Computed values

formula	symmetry	system	theory	remark	a_iso for molybdenum-95 [MHz]	molybdenum-95 axial hyperfine coupling b (A∥ = a + 2b) [MHz]
3C-SiC	F-43m	Mo on Si's site, 3C polytype, charge +1, spin 1/2, about D2d symmetry, nucleus: Mo with 4 C at 1.98 Å, part of the defect and with the most spin	DD-PBE0 on HSE06 geometries	transition-metal guests' couplings missed their lab check; the orbital term is left out, and may be large	53.2	27.0